DFT results

Within r2SCAN+rVV10, In4SbTe3 [I4/mmm] is found to have a volume per atom of 29.0 Å^3/atom.
UPa2Li3Se6 [C2/m] was studied in DFT (r2SCAN), where its DOS at the Fermi level equals 0.38 per eV per atom.
Within DFT (r2SCAN), TaTi5C4 [C2/m] is found to have a total magnetic moment per atom of 0.00 μB/atom.
C14H14BrF3O2 [P-1] was studied in r2SCAN+rVV10 shifted to the HSE06 gap, where its refractive index n at 41° from [010] (λ = 589 nm) equals 1.59, its real part of the refractive index at 589 nm with the electric field 37° off the a axis equals 1.73 and its refractive index (589 nm, 28° from c) equals 1.81.
TbLi2SbS4 [P2/m] was studied in r2SCAN shifted to the HSE06 gap, where its refractive index (589 nm, nearly ⊥ bc plane) equals 2.92, its refractive index at 589 nm for light polarized along b equals 3.19 and its refractive index (589 nm, 7° from c) equals 3.21.
Within r2SCAN+U+rVV10 shifted to the HSE06 gap, Mn2CdCl6 [C2/m] is found to have a long-wavelength index of refraction of 1.82, an electronic dielectric constant of 3.33, a 589 nm refractive index of 1.85, a long-wavelength birefringence of 0.048, a birefringence Δn at 589 nm of 0.052 and an Abbe number (ν_d) of 40.
Within DFT (r2SCAN), RbSbTeO6 [P312] is found to have an elastic stiffness constant C11 of 176 GPa, an elastic stiffness constant C12 of 85.3 GPa, an elastic stiffness constant C13 of 18.8 GPa, an elastic stiffness constant C33 of 48.3 GPa, an elastic stiffness constant C44 of 14.6 GPa and an elastic stiffness constant C15 of -5.8 GPa.
Within DFT (r2SCAN), In2Ir12Si7 [P-6] is found to have an Ir–Si nearest-neighbor distance of 2.28 Å and an Ir–In nearest-neighbor distance of 2.97 Å.
Within r2SCAN+U, V6Li2O13 [C2/m] is found to have a V–O nearest-neighbor distance of 1.64 Å and a Li–O nearest-neighbor distance of 1.96 Å.
K3SbCl7 [Cm] was studied in r2SCAN+rVV10, where its size of the spin moment per antimony atom with spin-orbit interaction included equals 0.18 μ_B.
Within hybrid DFT (HSE06), ZnRb4F6 [R-3c] is found to have a theoretical E_g^dir of 6.96 eV and a theoretical E_g (with SOC) of 6.93 eV.
Within DFT (r2SCAN), zirconium disilicide (ZrSi2) [Pnma] is found to have an orbital-resolved DOS at E_F for Zr 4d (eV⁻¹ per Zr atom) of 0.17 and an orbital-resolved DOS at E_F for Si 3p (eV⁻¹ per Si atom) of 0.090.